Calculated properties

hexagonal Laves phase ScRu₂, crystal structure from r2SCAN by HSE06 → resistivity–mean free path product for transport along a, constant-λ approximation 15.8 ×10⁻¹⁶ Ω m², ρλ along the c axis at constant λ 6.89 ×10⁻¹⁶ Ω m², ρλ (constant λ, from direction-averaged σ) 11.0 ×10⁻¹⁶ Ω m²
pyridine adsorbed on bare α-quartz SiO2(0001), closed by siloxane bridges, coverage 0.70 × 10¹⁴ cm⁻², molecular state by r²SCAN+rVV10 (remark: not checked against measurements) → E_ads (negative for stable adsorption) -0.40 eV
amorphous Ga-Zn oxide (Ga:Zn = 5:1), Ga atom (bonded to 4 O at 1.85 to 1.97 Å), defect-free, quenched sample 1 by HSE06 on r²SCAN geometries (remark: such values missed their lab check; a learned potential made the glass; the sign means little, as η is near 1) → ⁷¹Ga quadrupole coupling constant (C_Q) -17.3 MHz
Al SIA diffusion along the Σ3(112)[11̄0] STGB of CsCl-type RhAl by r2SCAN (remark: not checked against measurements; a path might leave an antisite behind) → diffusion barrier along [111̄] 1.03 eV, migration barrier along the easiest direction, referenced to bulk 0.27 eV, migration barrier in the easiest direction minus the bulk's, plus the segregation energy -2.90 eV